DFT results

## HfTaGe (space group I4/mmm), (100) surface, 7.7 Å film
DFT-r2SCAN results
electronic DOS in a window of about ±0.2 eV centered on the Fermi energy: 0.879 states/eV per atom

## gold indium antimonide (AuInSb) (space group F4̄3m, #216), (110) surface plane, film thickness 7.1 Å
WC results
remark: doubtful
electronic DOS in a window of about ±0.2 eV centered on the Fermi energy: 0.444 states/eV per atom